First-principles data

[r2SCAN] TaHfSi (Pnma), (201) surface: E_surf = 2.69 J/m2
[r2SCAN] Os5TaTi3Ge (P21/m), (011) surface: E_surf = 2.78 J/m2
[r2SCAN] Ga2Ni3GeSi3 (Pmmn), (031) surface, nonmagnetic calculation: E_surf = 1.25 J/m2
[r2SCAN+rVV10] MoKO3 (Pm-3m), (110) surface: E_surf = 1.37 J/m2
[r2SCAN] TaB (tantalum monoboride) (Pnma), (211) surface: E_surf = 3.47 J/m2
[r2SCAN+rVV10] pyrite-type CdS2 (Pa-3), (511) surface (remark: may be polar): E_surf = 0.65 J/m2
[r2SCAN+D4] Ge2TeO6 (P31m), (10-10) surface: E_surf = 1.23 J/m2
[r2SCAN] Be7C2N2 (Fd-3m), (111) surface (remark: may be polar): E_surf = 1.41 J/m2